DFT results

Task: estimate the PET-OMAD-S (machine-learned potential) result for monoclinic Cd2V2O7 (space group C2/m, No. 12).
Answer: bulk modulus 91 GPa